Computed values

1. BiSb3Se4Te2, neutral missing Sb atom (site 3 of 3) in a sheet, 20-atom supercell: r²SCAN+D3(BJ) (remark: doubtful) vacuum work function 5.83 eV
2. tungsten mononitride in #194: BLYP electronic DOS in a window of about ±0.4 eV centered on the Fermi energy 0.350 states/eV per atom
3. (11-20)-oriented AuInSn surface in #156, 7.5 Å thick film: DFT-PBE electronic DOS in a window of about ±0.2 eV centered on the Fermi energy 0.359 states/eV per atom
4. hafnium diselenide in #194, two-dimensional structure, N = 4 layers: PBE+D3(BJ) cleaving energy 0.44 J m-2
5. Nb2CN in Imm2, (100) surface, 6.0 Å film: DFT-PBEsol average distance from each atom to its closest neighbor 2.071 Å, geometric slab thickness excluding atomic radii 4.537 Å, closest atom–atom distance 1.987 Å
6. (110)-oriented aluminum tantalate surface in #109, 6.9 Å thick film: SevenNet-l3i5 (machine-learned potential) γ_surf 1.04 J m-2
7. (110)-oriented Zn3SO2 surface in #36, 15.5 Å thick film: PBE0@PBE calculated minimum vertical band gap 3.672 eV
8. (100)-oriented dimanganese antimonide surface in #129, 7.7 Å thick film: DFT (LDA) (remark: not the ground state) net magnetic moment μ 1.89 μ_B/atom
9. Ge2Si in #156, neutral missing Si atom (site 4 of 4), 36-atom simulation cell, Si-rich chemical potentials: PET-OMat-S (machine-learned potential) formation enthalpy 2.71 eV
10. KRbWCl6 in F-43m: DFT-r2SCAN electronic DOS in a window of about ±0.4 eV centered on the Fermi energy 0.820 states/eV per atom, highest Gamma-point phonon wavenumber of the calculated cell 354.5 cm-1
11. NbVC2 in #166, neutral interstitial N atom, 28-atom supercell: DFT-r2SCAN electronic DOS in a window of about ±0.4 eV centered on the Fermi energy 0.415 states/eV per atom
12. Ga7Te10 in #155, Ga-site Sn (site 1 of 3), substitution level 1/14: DFT-PBE substitution energy E_sub 1.03 eV
13. WMo3S4Te4 in #6, S-site P (site 3 of 4), P doping level: 12.5%: PBE+D3(BJ) lattice parameter a 6.041 Å, length of lattice vector b 3.315 Å, cell parameter along the c axis 12.28 Å, mean dopant–neighbour distance over the 3 closest atoms 2.414 Å, relative change in volume per atom -1.149 %
14. (10-10)-oriented YPtGa surface in #189, 6.3 Å thick film: DFT-r2SCAN γ_surf 1.57 J m-2
15. cubic cobalt monogermanide: DFT-PBE ΔHf -0.21 eV atom⁻¹
16. Li2BrI in #156, neutral missing Br atom, 36-atom supercell, referenced to the pure elements: PBE+D3(BJ) (remark: doubtful: it includes the strain energy of another functional's geometry) formation enthalpy 4.66 eV